Simulation summary

[r2SCAN+rVV10] Zn(iPr)2 adsorbed on α-cristobalite SiO2(101) with 4.9 single silanols per nm², coverage 0.61 per nm², intact: net Bader charge on the adsorbate = 0.02 e, vacuum level shift on adsorption = -0.05 eV
[r2SCAN on r2SCAN+rVV10 geometries] amorphous SiOₓ with x = 1.5 (modelled as Si44O66), reaction Si-Si + H2O → Si-OH + H-Si of one molecule with one Si-Si bond, mean over 2 typical bonds (remark: the same calculation in r2SCAN+rVV10 missed its lab check on reaction energies; the glass is a bond-switching model; many such bonds gave no path): reaction energy (from the free gas and the empty glass, negative if favourable) = -0.28 eV
[PBE0-D3(BJ)//ωB97X-D3(BJ)] gas-phase dissociative ionization e⁻ + nOctSH → CH3CH2CH2CH2CH2CH2CH2⁺ (rearranged) + CH2SH + 2 e⁻, parent molecule: 1-octanethiol (remark: not checked against measurements): thermochemical threshold energy at 0 K = 10.18 eV
[DFT (r2SCAN)] oxygen vacancy (V_O) close to the interface between amorphous HfO2 and amorphous In2O3, 0.5 Å into the amorphous In2O3 from interface 2, total charge +1, reaction: H in the O vacancy → the vacancy + H on a nearby anion (remark: one path at one site in one model; the products have a lower arrangement; only H's modes are counted; not checked against measurements): zero-point correction to the forward barrier (with hydrogen) = -0.057 eV, zero-point correction to the forward barrier (with deuterium) = -0.040 eV, zero-point correction to the reverse barrier (with hydrogen) = -0.180 eV, zero-point correction to the reverse barrier (with deuterium) = -0.128 eV, zero-point correction to the reaction energy (with hydrogen) = 0.123 eV, zero-point correction to the reaction energy (with deuterium) = 0.087 eV